Calculated properties

| Compound | System | Method | Remark | Electric quadrupole coupling constant C_Q of the O-17 nucleus [MHz] | Asymmetry parameter of the nuclear quadrupole interaction |
|---|---|---|---|---|---|
| amorphous InGaZnO₄ with a low mass density of 5.53 g cm⁻³ | O atom (bonded to 1 Ga and 2 Zn; 3.11 Å from the defect) at an O vacancy holding one H (charge +1; as H on metal; the missing O was bonded to 1 In and 2 Zn; nearest metals Zn at 1.5 Å, Zn at 1.6 Å, In at 2.5 Å, Ga at 2.9 Å and Zn at 3.4 Å) | r2SCAN | such values missed their lab check; a learned potential made the glass | 4.53 | 0.58 |